| Formula | Space group | System | Theory | Remark | Result |
|---|---|---|---|---|---|
| Mn2Fe3Pt2Ni | Pmm2 | - | PBEsol+DMFT | not the ground state | largest lasting magnetic moment of any d shell in the paramagnetic regime 3.331 Bohr magnetons; largest equal-time local magnetic moment of any d shell 3.550 Bohr magnetons |
| Li2FeGeSe4 | Pmn21 | - | PBEsol+DMFT | - | largest lasting magnetic moment of any d shell in the paramagnetic regime 3.770 Bohr magnetons; largest equal-time local magnetic moment of any d shell 3.819 Bohr magnetons |
| FeRh2S4 | P-1 | +2% axial strain along [001] at fixed cross-section | PBEsol+DMFT | - | largest lasting magnetic moment of any d shell in the paramagnetic regime 0.962 Bohr magnetons; largest equal-time local magnetic moment of any d shell 1.813 Bohr magnetons; m*/m_band 2.208 |
| AlB2-type chromium diboride | - | - | PBEsol+DMFT | - | largest lasting magnetic moment of any d shell in the paramagnetic regime 1.075 Bohr magnetons; largest equal-time local magnetic moment of any d shell 2.156 Bohr magnetons; m*/m_band 2.644 |